Calculated properties

According to HSE06, PbNi<sub>2</sub>Sc (Fm-3m, cubic) has an elastic constant C<sub>44</sub> of 67.52 GPa, a Poisson's ratio (Voigt–Reuss–Hill average) of 0.328, a longitudinal wave velocity of the polycrystalline aggregate of 4.427 km/s, a transverse acoustic velocity v<sub>T</sub> in polycrystalline form of 2.240 km/s and a Debye temperature Θ<sub>D</sub> from the average sound velocity of 298.9 K.
At the MACE-MPA-0+D3(BJ) (machine-learned potential) level, Ga<sub>5</sub>InAs<sub>6</sub> (P3m1, trigonal) shows an elastic constant C<sub>44</sub> of 24.39 GPa, a Poisson's ratio (Voigt–Reuss–Hill average) of 0.308, a H<sub>V</sub> (empirical estimate) of 4.590 GPa, a longitudinal wave velocity of the polycrystalline aggregate of 4.550 km/s, a transverse acoustic velocity v<sub>T</sub> in polycrystalline form of 2.397 km/s and a Debye temperature Θ<sub>D</sub> from the average sound velocity of 277.1 K.
According to PET-MAD-S 1.6 (machine-learned potential), YPt3Ge (P4mm) has an elastic constant C<sub>44</sub> of 33.58 GPa, a Poisson's ratio (Voigt–Reuss–Hill average) of 0.332, a longitudinal wave velocity of the polycrystalline aggregate of 3.696 km/s, a transverse acoustic velocity v<sub>T</sub> in polycrystalline form of 1.852 km/s and a Debye temperature Θ<sub>D</sub> from the average sound velocity of 233.1 K.
According to PBEsol, Ga<sub>2</sub>InSb<sub>3</sub> (P6<sub>3</sub>mc, hexagonal) has an elastic constant C<sub>44</sub> of 20.56 GPa, a Poisson's ratio (Voigt–Reuss–Hill average) of 0.280, a H<sub>V</sub> (empirical estimate) of 3.703 GPa, a longitudinal wave velocity of the polycrystalline aggregate of 3.778 km/s, a transverse acoustic velocity v<sub>T</sub> in polycrystalline form of 2.090 km/s and a Debye temperature Θ<sub>D</sub> from the average sound velocity of 221.8 K.
At the PBEsol level, Ag<sub>2</sub>SrO<sub>2</sub> (I4<sub>1</sub>/amd, tetragonal) (remark: doubtful: two programs disagree under PBEsol) shows an elastic constant C<sub>44</sub> of 3.30 GPa.
At the PET-OMat-S (machine-learned potential) level, GaTa<sub>2</sub> (P6<sub>3</sub>/mmc, hexagonal) shows an elastic constant C<sub>44</sub> of 30.13 GPa, a Poisson's ratio (Voigt–Reuss–Hill average) of 0.357, a longitudinal wave velocity of the polycrystalline aggregate of 4.148 km/s, a transverse acoustic velocity v<sub>T</sub> in polycrystalline form of 1.956 km/s and a Debye temperature Θ<sub>D</sub> from the average sound velocity of 254.5 K.
At the SevenNet-0 (machine-learned potential) level, Hf4PtCu (P4/mmm) shows an elastic constant C<sub>44</sub> of 26.79 GPa, a Poisson's ratio (Voigt–Reuss–Hill average) of 0.412, a longitudinal wave velocity of the polycrystalline aggregate of 3.507 km/s, a transverse acoustic velocity v<sub>T</sub> in polycrystalline form of 1.354 km/s and a Debye temperature Θ<sub>D</sub> from the average sound velocity of 170.2 K.
According to rVV10, Sb<sub>4</sub>Se<sub>3</sub> (R-3m, rhombohedral) has an elastic constant C<sub>44</sub> of 26.06 GPa and a Poisson's ratio (Voigt–Reuss–Hill average) of 0.272.
According to PET-OMat-S (machine-learned potential), Pd<sub>3</sub>ZrSi<sub>2</sub> (P6/mmm, hexagonal) has an elastic constant C<sub>44</sub> of 48.10 GPa, a Poisson's ratio (Voigt–Reuss–Hill average) of 0.391, a longitudinal wave velocity of the polycrystalline aggregate of 5.005 km/s, a transverse acoustic velocity v<sub>T</sub> in polycrystalline form of 2.121 km/s and a Debye temperature Θ<sub>D</sub> from the average sound velocity of 281.5 K.
At the PBEsol level, half-Heusler PdZrGe (F-43m, cubic) shows an elastic constant C<sub>44</sub> of 75.16 GPa, a Poisson's ratio (Voigt–Reuss–Hill average) of 0.320, a longitudinal wave velocity of the polycrystalline aggregate of 5.313 km/s, a transverse acoustic velocity v<sub>T</sub> in polycrystalline form of 2.733 km/s and a Debye temperature Θ<sub>D</sub> from the average sound velocity of 342.6 K.
At the PET-OMat-S (machine-learned potential) level, Mg4IrPtIn2 (P-6m2) shows an elastic constant C<sub>44</sub> of 25.72 GPa, a Poisson's ratio (Voigt–Reuss–Hill average) of 0.349, a longitudinal wave velocity of the polycrystalline aggregate of 4.016 km/s, a transverse acoustic velocity v<sub>T</sub> in polycrystalline form of 1.936 km/s and a Debye temperature Θ<sub>D</sub> from the average sound velocity of 239.6 K.
At the PET-MAD-S 1.6 (machine-learned potential) level, Na<sub>2</sub>CsBN<sub>2</sub> (I4/mmm, tetragonal) shows an elastic constant C<sub>44</sub> of 20.53 GPa, a Poisson's ratio (Voigt–Reuss–Hill average) of 0.260, a longitudinal wave velocity of the polycrystalline aggregate of 4.557 km/s, a transverse acoustic velocity v<sub>T</sub> in polycrystalline form of 2.595 km/s and a Debye temperature Θ<sub>D</sub> from the average sound velocity of 337.3 K.